crystal	space group	theory	remark	E_mix (ref. YSi and YGe, both Cmcm) [meV/atom]
orthorhombic ordered YSi₀.₅Ge₀.₅	Amm2	revTPSS	doubtful: it includes the strain energy of another functional's geometry	6.924